Simulation summary

HfSn2GeP4 (space group #8) was studied in PBEsol, where its heat of formation equals -0.04 eV atom⁻¹.